First-principles data

the surface reaction CH3CH2C(O)CHCCHCH_ads → CH3CH2C(O)CHCCHC_ads + H_ads on single-crystal Ir(211) was studied in harmonic transition-state theory on RPBE//rev-vdW-DF2, where its 200 °C forward rate constant, log10(k/s⁻¹) equals 4.4, its 300 °C forward rate constant, log10(k/s⁻¹) equals 6.0, its 400 °C forward rate constant, log10(k/s⁻¹) equals 7.1 and its log10(k_rev/s⁻¹) at 300 °C, per site at unit coverages equals 2.7.
Within CCSD(T)//ωB97X-D3(BJ), the gas-phase dissociative ionization e⁻ + SiMeBr2 → SiBr2⁺ + CH3 + 2 e⁻ (remark: not checked against measurements) is found to have a 0 K thermochemical limit for the reaction of 11.28 eV.
An F atom (bonded to C; accepting an H bond from O; one of 2 alike) of intact adsorbed CF2 on hydroxylated α-Al2O3(0001) slab carrying 15.3 bridging OH groups per square nanometer of surface (surface concentration Γ = 0.73 nm⁻²) was studied in r2SCAN ΔSCF on r2SCAN+rVV10 geometries (remark: its lab check passed, but had no case like this), where its EB(F 1s) (adsorbate-free surface E_vac = 0, calibrated to one experimental line) equals 690.62 eV.
the third transition state in the aqueous cleavage of the Si-N bond of Si(NH2)3-NHSi(CH3)3 (a cluster model of SiCN) by F⁻ (3 further explicit waters, etchant at 1 mol/L, associative path; at this point: Si-N breaks) was studied in ωB97M-V/SMD//B3LYP-D4, where its Wiberg bond index of the Si–N bond to the leaving group equals 0.17, its partial charge on the central Si from IAO population analysis equals 1.81 e and its q_IAO(leaving N) equals -0.98 e.
the surface reaction COH_ads → CO_ads + H_ads on single-crystal Mo(111) was studied in rev-vdW-DF2, where its O-H bond length in the transition state (breaking bond) equals 1.28 Å, its ν_imag of the transition state (magnitude, slab frozen) equals 1463 1/cm, its net charge on the adsorbate at the saddle point (Bader partitioning) equals -1.21 e and its change in forward activation energy on including zero-point energy equals -0.20 eV.
Within LAK on r2SCAN geometries, an O atom (bonded to 4 Zn; 3.11 Å from the defect) at an O vacancy (charge +2; the missing O was bonded to 4 Zn; nearest metals Zn at 2.1 Å, Zn at 2.4 Å, Zn at 2.5 Å, Zn at 2.9 Å and Ga at 3.0 Å) in amorphous Ga-Zn-O with Ga:Zn = 1:2 (remark: such values missed their lab check; a learned potential made the glass; includes a lasting rearrangement of the glass; the sign means little, as η is near 1) is found to have a ¹⁷O C_Q of -2.28 MHz.
Within LAK on r2SCAN geometries, an O atom (bonded to 1 Ga and 2 Zn; to 1 Ga and 3 Zn without the defect; 3.63 Å from the defect) at interstitial H (charge -1; as a hydroxyl; nearest metals In at 2.5 Å, Ga at 2.6 Å, Ga at 2.7 Å, In at 2.8 Å and Ga at 2.9 Å) in amorphous InGaZnO4 (remark: such values missed their lab check; a learned potential made the glass; metals trap two of the electrons, and in HSE06 such forms are almost never as stable as charge +1) is found to have a ¹⁷O C_Q of 4.55 MHz.
the gas-phase reaction Hf(N(CH3)2)4 → Hf(CH3NCH2)(N(CH3)2)2 + HN(CH3)2 was studied in rev-vdW-DF2//PBE0-D3(BJ) (remark: the same calculation in ωB97M-V missed its lab check on main-group barriers; the saddle lies below the separated products), where its ΔH‡_298 (single step) equals 139.9 kJ/mol.
Within r2SCAN on r2SCAN+rVV10 geometries, one CO2 molecule in OSG network (SiCOH) of composition Si30C10O55H30 with a third as many CH3 groups as silicon atoms (remark: not checked against measurements; the glass is a bond-switching model) is found to have a solution energy E_sol at the lowest-energy site (gas-phase reference, negative = bound, median over 5 simulation cells) of -0.16 eV.
An O atom (bonded to N, and to Si of the surface) of intact adsorbed N2O on clean NiSi(010) (Pnma setting, b the shortest axis) (surface concentration Γ = 0.89 nm⁻²) was studied in RPBE ΔSCF on r2SCAN+rVV10 geometries (remark: not checked against measurements; the thin slab distorts; the surface is metastable, as it has a lower form; at best metastable, as a reacted form is lower; a bond of the surface opens), where its O 1s CLS vs. N-bonded O in gas-phase N2O (WF of the adsorbate-free surface added) equals -6.04 eV.
The reaction [S]* + Hf(NMe2)4 → NMe2* + [S]Hf(NMe2)3* (Hf(NMe2)4 = tetrakis(dimethylamido)hafnium) at a full inhibitor layer of butanethiol (bound by BuSH → C4H9* + S* + ½ H2; 2.7 per nm²) on clean W(110) surface (supercell area 1.48 nm², p_gas = 10 Pa) was studied in transition-state theory on optB88-vdW//r2SCAN+rVV10 (remark: not checked against measurements; from a constrained structure, not a true saddle; with estimated vibrations), where its log10[k(250 °C)/s⁻¹] for the adsorbed precursor state reacting equals 0.7.
Within r²SCAN, an added Cu atom in a-NbN (relaxed from the largest voids, site-averaged) (remark: this method missed its lab check; a learned potential made the glass; the glass settled further at some sites; single hops understate the barrier to diffusion) is found to have a single-hop diffusion barrier, easiest hop of 2.25 eV and an E_sol at the TS of the minimum-barrier hop (vs. bulk Cu) of 2.81 eV.
gaseous MoO2Br⁻ (anion of: bromodioxomolybdenum) was studied in ωB97M-V//ωB97X-D3(BJ) (remark: a ground state's spin is unsure), where its 2S+1 (ground state) equals 3.
A C atom (in C8H13Pt; bonded to H, 2 C and Pt; one of 4 alike) of the adsorbed product of the step Pt(MeCp)Me3 → Pt(MeCp)Me2* + Me* on Ru(0001) surface with a 1/4 ML p(2×2) oxygen adlayer in hcp hollow sites (surface concentration Γ = 0.99 nm⁻²) was studied in r2SCAN on r2SCAN+rVV10 geometries (remark: the product may have lower forms), where its ground-state Bader charge of C equals -0.14 e, its Bader charge on C in the core-hole state, including the charge of the hole equals -1.24 e, its ΔN_Bader of the adsorbate (core-hole state minus ground state, overestimates charge transfer) equals 0.68 and its initial-state ΔBE(C 1s) range across like atoms (max − min) equals 0.35 eV.
anatase-type TiO2 with Ti-site co-doping by 1 Mg and 2 Sb per 8 formula units (energetically preferred among sampled configurations, mechanically free) was studied in r2SCAN+rVV10 (remark: this method missed its lab check; these methods wrongly put other TiO2 phases below rutile), where its energy difference ΔE relative to the rutile structure equals 106.5 meV per formula unit.
a 5-layer stack of BN in Ab Bc Ca Ac Cb stacking (sites lettered from the bottom, anions in capitals) was studied in r2SCAN+rVV10, where its vdW gap d_vdW between layers 1 and 2 from the bottom (atomic plane to atomic plane) equals 3.277 Å, its vdW gap d_vdW between layers 2 and 3 from the bottom (atomic plane to atomic plane) equals 3.265 Å, its vdW gap d_vdW between layers 3 and 4 from the bottom (atomic plane to atomic plane) equals 3.273 Å and its vdW gap d_vdW between layers 4 and 5 from the bottom (atomic plane to atomic plane) equals 3.275 Å.